Calculated properties

[GGA-PBEsol] clean (111) surface of iridium, band of the C-H stretch of CH bonded to two C and Pt (2 modes per cell) at the reacting site after the step Pt(MeCp)Me3 → C9H15Pt* + H* (Pt(MeCp)Me3 dissociates at a C-H bond of the ring's methyl), in-plane cell area of 1.0 nm² (remark: the product may have lower forms): mean length of the bonds involved in the stretch = 1.092 Å